Simulation summary

vacuum-separated HfO2 (001) slab containing 6 cation planes and constructed from the non-centrosymmetric orthorhombic structure (space group Pca2_1), polar axis c, 1×2 cell, with 2 × (OH⁻ added on the positive face and H⁺ added on the negative face), doped with 1 Ta for Hf and 1 N for O per 52 Å² cell, dopants in the outermost cation layer at the polarization's negative face / LDA on r²SCAN+rVV10 geometries (remark: not checked against measurements; includes a lasting rearrangement of the host) / solution energy (taking up monoclinic TaON and giving off monoclinic HfO2): -0.488 eV per Ta